Relaxed structures from a DFT study of atomic H adsorbed on Si-terminated MnP-type RhSi(011) (axes b < a < c) precovered with 12.6 Si per nm²

They can include metastable forms and reference structures, such as a clean host or a free molecule. Learned potentials proposed many of the starting structures, and made any amorphous part.

A slab (HRh48Si68), relaxed in rev-vdW-DF2 with the first 48 atoms held:
117
Lattice="13.2151 0 0 -5.5688 11.9845 0 0 0 25" pbc="T T F"
Si 12.645 1.027 6
Si 5.431 1.414 6
Si 7.949 4.023 6
Si 0.735 4.41 6
Si 3.253 7.019 6
Si 9.255 7.406 6
Si -1.443 10.016 6
Si 4.559 10.403 6
Rh 10.353 0.718 6.726
Rh 1.421 2.201 6.726
Rh 5.657 3.714 6.726
Rh 9.94 5.197 6.726
Rh 0.961 6.71 6.726
Rh 5.244 8.194 6.726
Rh -3.735 9.707 6.726
Rh 0.548 11.19 6.726
Rh 3.475 0.243 6.992
Rh 7.711 1.756 6.992
Rh -1.221 3.239 6.992
Rh 3.015 4.752 6.992
Rh 7.298 6.235 6.992
Rh -1.681 7.748 6.992
Rh 2.602 9.231 6.992
Rh 6.838 10.744 6.992
Si 3.701 2.543 7.718
Si 9.702 2.93 7.718
Si -0.995 5.539 7.718
Si 5.006 5.926 7.718
Si 7.524 8.535 7.718
Si 0.31 8.922 7.718
Si 2.828 11.531 7.718
Si -4.386 11.918 7.718
Si 0.161 2.173 8.795
Si 6.162 2.559 8.795
Si 8.68 5.169 8.795
Si 1.466 5.556 8.795
Si 3.984 8.165 8.795
Si -3.23 8.552 8.795
Si -0.712 11.161 8.795
Si 5.289 11.548 8.795
Rh 6.848 0.35 9.521
Rh 11.084 1.863 9.521
Rh 2.152 3.346 9.521
Rh 6.388 4.859 9.521
Rh -2.544 6.343 9.521
Rh 1.692 7.856 9.521
Rh 5.975 9.339 9.521
Rh -3.004 10.852 9.521
Rh 4.215 1.41 9.771
Rh 8.452 2.934 9.824
Rh -0.471 4.406 9.802
Rh 3.764 5.913 9.816
Rh 8.056 7.4 9.795
Rh -0.948 8.904 9.787
Rh 3.343 10.388 9.766
Rh 7.586 11.927 9.756
Si 9.103 0.703 10.529
Si 1.924 1.106 10.479
Si 10.455 4.092 10.489
Si -0.28 6.713 10.522
Si 5.805 7.051 10.505
Si 8.244 9.712 10.465
Si 1.071 10.065 10.478
Si 4.446 3.682 10.555
Si 4.745 9.382 11.545
Si 5.618 0.41 11.577
Si 11.617 0.798 11.567
Si 0.959 3.396 11.607
Si 9.449 6.378 11.633
Si 2.243 6.764 11.576
Si -2.49 9.7 11.58
Si 6.948 3.827 11.668
Rh 3.288 0.054 12.21
Rh 6.767 10.613 12.225
Rh 7.62 1.562 12.395
Rh -1.364 3.059 12.364
Rh 2.925 4.552 12.445
Rh -1.761 7.547 12.416
Rh 2.486 9.095 12.358
Rh 7.164 6.127 12.458
Rh 8.744 8.564 12.54
Rh -0.229 10.082 12.462
Rh 0.685 1.123 12.617
Rh 9.21 4.07 12.563
Rh 0.285 5.568 12.602
Rh 4.489 7.067 12.551
Rh 4.104 11.551 12.634
Rh 4.982 2.596 12.689
Si 1.715 11.289 13.243
Si -2.041 5.328 13.339
Si 0.56 7.936 13.316
Si 6.395 8.409 13.267
Si -4.154 10.862 13.266
Si 9.986 1.831 13.365
Si 2.668 2.294 13.356
Si 5.224 4.866 13.358
Si -0.526 2.218 14.403
Si 1.919 5.504 14.413
Si 5.603 10.431 14.386
Si 6.556 1.42 14.539
Si 3.068 7.704 14.473
Si -1.917 11.29 14.531
Si 3.261 10.065 14.735
Si 7.379 11.902 14.844
Si 9.028 4.912 14.858
Si 7.618 6.819 14.881
Si -1.989 7.754 14.882
Si 4.173 1.534 15.028
Si 8.566 2.611 15.035
Si -0.193 4.494 14.957
Si 5.2 6.496 15.039
Si 9.069 8.646 15.014
Si -0.337 9.535 15.022
Si 1.399 11.161 15.797
Si -2.115 5.588 15.899
Si -3.948 10.83 15.867
H 4.206 2.139 16.407

A slab (HRh48Si68), relaxed in rev-vdW-DF2 with the first 48 atoms held:
117
Lattice="13.2151 0 0 -5.5688 11.9845 0 0 0 25" pbc="T T F"
Si 12.645 1.027 6
Si 5.431 1.414 6
Si 7.949 4.023 6
Si 0.735 4.41 6
Si 3.253 7.019 6
Si 9.255 7.406 6
Si -1.443 10.016 6
Si 4.559 10.403 6
Rh 10.353 0.718 6.726
Rh 1.421 2.201 6.726
Rh 5.657 3.714 6.726
Rh 9.94 5.197 6.726
Rh 0.961 6.71 6.726
Rh 5.244 8.194 6.726
Rh -3.735 9.707 6.726
Rh 0.548 11.19 6.726
Rh 3.475 0.243 6.992
Rh 7.711 1.756 6.992
Rh -1.221 3.239 6.992
Rh 3.015 4.752 6.992
Rh 7.298 6.235 6.992
Rh -1.681 7.748 6.992
Rh 2.602 9.231 6.992
Rh 6.838 10.744 6.992
Si 3.701 2.543 7.718
Si 9.702 2.93 7.718
Si -0.995 5.539 7.718
Si 5.006 5.926 7.718
Si 7.524 8.535 7.718
Si 0.31 8.922 7.718
Si 2.828 11.531 7.718
Si -4.386 11.918 7.718
Si 0.161 2.173 8.795
Si 6.162 2.559 8.795
Si 8.68 5.169 8.795
Si 1.466 5.556 8.795
Si 3.984 8.165 8.795
Si -3.23 8.552 8.795
Si -0.712 11.161 8.795
Si 5.289 11.548 8.795
Rh 6.848 0.35 9.521
Rh 11.084 1.863 9.521
Rh 2.152 3.346 9.521
Rh 6.388 4.859 9.521
Rh -2.544 6.343 9.521
Rh 1.692 7.856 9.521
Rh 5.975 9.339 9.521
Rh -3.004 10.852 9.521
Rh 4.212 1.396 9.793
Rh 8.451 2.926 9.811
Rh -0.473 4.403 9.794
Rh 3.767 5.913 9.822
Rh 8.065 7.401 9.791
Rh -0.951 8.931 9.78
Rh 3.341 10.384 9.774
Rh 7.594 11.931 9.769
Si -0.31 6.75 10.447
Si 9.097 0.704 10.531
Si 1.949 1.072 10.533
Si 4.44 3.685 10.539
Si 10.446 4.09 10.498
Si 5.814 7.051 10.491
Si 8.257 9.714 10.467
Si 1.077 10.064 10.483
Si 4.737 9.369 11.546
Si 5.609 0.379 11.587
Si 11.617 0.776 11.573
Si 0.95 3.362 11.6
Si 2.254 6.761 11.554
Si -2.488 9.766 11.621
Si 6.938 3.793 11.663
Si 9.466 6.355 11.668
Rh 6.756 10.596 12.227
Rh 3.327 0.096 12.432
Rh 7.617 1.541 12.399
Rh -1.36 3.035 12.373
Rh 0.275 5.546 12.395
Rh 7.158 6.102 12.409
Rh -1.771 7.55 12.405
Rh 2.483 9.053 12.391
Rh 2.908 4.563 12.454
Rh 4.492 7.05 12.539
Rh 8.73 8.548 12.533
Rh -0.223 10.034 12.461
Rh 0.686 1.115 12.64
Rh 4.979 2.577 12.622
Rh 9.198 4.049 12.572
Rh 4.085 11.519 12.618
Si 9.967 1.808 13.336
Si 5.222 4.834 13.33
Si -1.961 5.256 13.28
Si 0.519 7.861 13.254
Si 6.39 8.397 13.273
Si -4.174 10.841 13.304
Si 1.702 11.271 13.253
Si 2.656 2.359 13.379
Si 1.673 5.547 14.333
Si -0.419 2.337 14.415
Si 5.581 10.451 14.385
Si 3.065 7.609 14.476
Si 6.485 1.429 14.554
Si 3.245 9.996 14.725
Si -1.992 11.294 14.725
Si 7.714 6.739 14.79
Si 7.344 11.957 14.846
Si 9.111 4.827 14.92
Si -1.878 7.766 14.894
Si 8.554 2.547 15.027
Si 5.288 6.483 14.989
Si 9.135 8.595 14.98
Si -0.34 9.626 14.992
Si 4.131 1.572 15.082
Si 0.129 4.269 15.745
Si -1.935 5.515 15.683
Si 1.408 11.158 15.791
Si -4.044 10.769 15.884
H 0.592 3.921 17.136

A slab (HRh48Si68), relaxed in rev-vdW-DF2 with the first 48 atoms held:
117
Lattice="13.2151 0 0 -5.5688 11.9845 0 0 0 25" pbc="T T F"
Si 12.645 1.027 6
Si 5.431 1.414 6
Si 7.949 4.023 6
Si 0.735 4.41 6
Si 3.253 7.019 6
Si 9.255 7.406 6
Si -1.443 10.016 6
Si 4.559 10.403 6
Rh 10.353 0.718 6.726
Rh 1.421 2.201 6.726
Rh 5.657 3.714 6.726
Rh 9.94 5.197 6.726
Rh 0.961 6.71 6.726
Rh 5.244 8.194 6.726
Rh -3.735 9.707 6.726
Rh 0.548 11.19 6.726
Rh 3.475 0.243 6.992
Rh 7.711 1.756 6.992
Rh -1.221 3.239 6.992
Rh 3.015 4.752 6.992
Rh 7.298 6.235 6.992
Rh -1.681 7.748 6.992
Rh 2.602 9.231 6.992
Rh 6.838 10.744 6.992
Si 3.701 2.543 7.718
Si 9.702 2.93 7.718
Si -0.995 5.539 7.718
Si 5.006 5.926 7.718
Si 7.524 8.535 7.718
Si 0.31 8.922 7.718
Si 2.828 11.531 7.718
Si -4.386 11.918 7.718
Si 0.161 2.173 8.795
Si 6.162 2.559 8.795
Si 8.68 5.169 8.795
Si 1.466 5.556 8.795
Si 3.984 8.165 8.795
Si -3.23 8.552 8.795
Si -0.712 11.161 8.795
Si 5.289 11.548 8.795
Rh 6.848 0.35 9.521
Rh 11.084 1.863 9.521
Rh 2.152 3.346 9.521
Rh 6.388 4.859 9.521
Rh -2.544 6.343 9.521
Rh 1.692 7.856 9.521
Rh 5.975 9.339 9.521
Rh -3.004 10.852 9.521
Rh 4.21 1.403 9.79
Rh 8.454 2.932 9.814
Rh -0.473 4.406 9.801
Rh 3.761 5.921 9.814
Rh 8.053 7.398 9.792
Rh -0.944 8.915 9.803
Rh 3.338 10.381 9.777
Rh 7.591 11.931 9.756
Si 9.113 0.706 10.518
Si 1.935 1.083 10.518
Si 4.442 3.696 10.523
Si 10.452 4.093 10.486
Si -0.283 6.717 10.521
Si 5.803 7.051 10.511
Si 8.252 9.715 10.46
Si 1.071 10.055 10.484
Si 4.745 9.364 11.549
Si 5.59 0.396 11.565
Si 11.623 0.797 11.566
Si 0.942 3.39 11.598
Si 9.436 6.371 11.63
Si 2.242 6.783 11.583
Si -2.48 9.753 11.61
Si 6.932 3.82 11.657
Rh 6.769 10.61 12.217
Rh 3.309 0.096 12.387
Rh 7.624 1.562 12.373
Rh -1.372 3.061 12.358
Rh 2.911 4.548 12.421
Rh -1.785 7.541 12.409
Rh 2.501 9.101 12.435
Rh 7.158 6.114 12.461
Rh 8.732 8.556 12.522
Rh -0.213 10.069 12.493
Rh 0.672 1.126 12.638
Rh 4.97 2.572 12.625
Rh 9.2 4.06 12.556
Rh 0.271 5.571 12.602
Rh 4.487 7.048 12.557
Rh 4.119 11.553 12.624
Si 1.754 11.319 13.121
Si 5.208 4.837 13.339
Si -2.057 5.321 13.337
Si 0.545 7.915 13.324
Si 6.398 8.399 13.264
Si -4.171 10.845 13.279
Si 9.98 1.827 13.371
Si 2.643 2.346 13.36
Si -0.568 2.214 14.413
Si 1.908 5.483 14.405
Si 5.6 10.412 14.381
Si 6.424 1.496 14.488
Si 3.09 7.651 14.506
Si 3.27 10.02 14.74
Si -1.969 11.263 14.652
Si 7.353 11.895 14.833
Si 8.999 4.869 14.858
Si 7.573 6.758 14.898
Si -2.066 7.701 14.862
Si 8.498 2.575 15.006
Si -0.212 4.486 14.956
Si 9.001 8.607 15.001
Si -0.435 9.481 15.007
Si 4.084 1.565 15.096
Si 5.173 6.422 15.06
Si 1.285 11.072 15.598
Si -2.147 5.555 15.903
Si -4.019 10.778 15.876
H 1.485 11.53 17.015
